First-principles data

Crystal	Symmetry	Theory	Mean Bader basin volume (Nd) [Å³]	Mean Bader basin volume (Pd) [Å³]	Mean Bader basin volume (Sn) [Å³]
NdPdSn	P-62m	r2SCAN meta-GGA	20.3	23.6	25.3